r2SCAN+rVV10 run on polar o-HfO2 co-doped with cation-site La (12.5%) and anion-site F (6.25%), zero external stress, random alloy modelled by one Hf28La4O60F4 SQS finished: Born effective charge Z* of La (average) = 4.27 e, Born effective charge Z* of Hf (average) = 5.15 e, Born effective charge Z* of O (average) = -2.59 e, Born effective charge Z* of F (average) = -1.57 e
r2SCAN+rVV10 run on polar orthorhombic (Pca21) HfO2 with La on 12.5% of the cation sites and Mo on 6.25% of the cation sites, stress-free, one quasi-random Hf26La4Mo2O64 cell finished: Born effective charge Z* of La (average) = 4.36 e, Born effective charge Z* of Hf (average) = 5.25 e, Born effective charge Z* of Mo (average) = 6.04 e, Born effective charge Z* of O (average) = -2.59 e